Calculated properties

rev-vdW-DF2 gives the band of the O-H stretch of OH bonded to Ga and Mo (one mode per cell) at the reacting site after the step O-H* + MoO2Cl2 → O-MoO2Cl* + HCl on amorphous InGaZnO4 with 6.9 OH per nm² (1.2 nm² cell) (remark: not checked against measurements; one small patch, and a learned potential made the glass; the product may have lower forms) an IR band intensity per simulation cell (electric field along the surface normal) of 7.2 km/mol. PBEsol gives the band of the symmetric Si-C stretch of CH3 bonded to Si (mixed with the symmetric Si-O stretch of O bonded to two Si; one mode per cell) at the reacting site before the step O-SiMe3* + MgCp2 → O-Mg(C5H5)* + Si(C5H5)Me3 (earlier: SiMe3(NMe2) binds at O-H and loses NMe2 as HNMe2) on alpha-cristobalite SiO2 (101) surface carrying 4.9 × 10¹⁴ single silanols/cm² (1.6 nm² cell) (remark: not checked against measurements; less sure, as it couples to atoms that were held; rough, from few k-points) an infrared intensity per cell, sum of the two in-plane polarizations of 1.1 km/mol. r2SCAN+rVV10 gives the band of the antisymmetric deformation of CH3 bonded to O (4 modes per cell) at the reacting site after the step N-H* + Si(nPr)(OMe)3 → N-Si(nPr)(OMe)2* + MeOH on β-Si3N4(0001) with 6.0 NH2/nm² and 6.0 NH/nm² (1.5 nm² cell) (remark: not checked against measurements; the product may have lower forms) an IR band intensity per simulation cell (electric field along the surface normal) of 4.5 km/mol. PBEsol gives the band of the antisymmetric deformation of CH3 bonded to three Mo (the higher in wavenumber of 2 such; one mode per cell) at the reacting site after the step Pt(MeCp)Me3 → Pt(MeCp)Me2* + Me* on clean Mo(110) (1.1 nm² cell) (remark: not checked against measurements; other bonds also changed, which the equation doesn't show; the product may have lower forms) an IR band intensity per simulation cell (electric field along the surface normal) of 0.0 km/mol. PBEsol predicts that the band of the torsion of CH3 bonded to C (mixed with the motion of the slab's own bonds; one mode per cell) at the reacting site after the step N-H* + Hf(NEtMe)4 → N-Hf(NEtMe)3* + HNEtMe on Si(100)-2×1 saturated with one NH2 and one H per dimer (NH2 groups aligned on one side of the row) (1.2 nm² cell) (remark: not checked against measurements; the product may have lower forms; less sure, as it couples to atoms that were held; rough, from few k-points) has an infrared intensity per cell, sum of the two in-plane polarizations of 9.8 km/mol. rev-vdW-DF2 predicts that the band of the O-H stretch of weakly hydrogen-bonded OH bonded to two Al (3 modes per cell) at the reacting site after the step O-H* + HfBr4 → O-HfBr3* + HBr on hydroxyl-covered (0001) face of alpha-Al2O3 with 15.3 bridged OH groups/nm² (1.4 nm² cell) (remark: not checked against measurements; the product may have lower forms) has an IR band intensity per simulation cell (electric field along the surface normal) of 300 km/mol. rev-vdW-DF2 predicts that the band of the symmetric C-H stretch of CH3 bonded to O (one mode per cell) at the reacting site before the step OMe* → H2C=O* + H* (earlier: OMe is adsorbed alone) on clean Ru(0001) (1.0 nm² cell) (remark: not checked against measurements) has an IR band intensity per simulation cell (electric field along the surface normal) of 20 km/mol. rev-vdW-DF2 gives the band of the antisymmetric C-H stretch of CH3 bonded to N (the lower in wavenumber of 2 such; 9 modes per cell) at the reacting site after the step Ge-H* + Hf(NMe2)4 → Ge-Hf(NMe2)3* + HNMe2 on H-terminated Ge(111) (one H per surface Ge atom) (1.2 nm² cell) (remark: not checked against measurements; the product may have lower forms) an IR band intensity per simulation cell (electric field along the surface normal) of 110 km/mol. rev-vdW-DF2 predicts that the band of the antisymmetric Al-N stretch of N bonded to three Al and Hf (the 3rd highest in wavenumber of 3 such; one mode per cell) at the reacting site after the step Hf(NMe2)4 → Hf(NMe2)3* + NMe2* on adsorbate-free AlN(10-10) (0.9 nm² cell) (remark: not checked against measurements; the product may have lower forms) has an IR band intensity per simulation cell (electric field along the surface normal) of 0.7 km/mol. PBEsol predicts that the band of the torsion of OH bonded to Ga (5 modes per cell) on GaN(10-10), with one OH on each top Ga and one H on each top N (1.0 nm² cell) (remark: not checked against measurements) has an IR band intensity per simulation cell (electric field along the surface normal) of 31 km/mol.